Simulation summary

tetragonal InSc2N3 (space group I4/mmm), +0.75% uniaxial strain parallel to [110] | PBEsol | cell volume per atom: 12 Å³/atom
trigonal GaInSb2 (space group P3m1) | PBEsol | cell volume per atom: 31 Å³/atom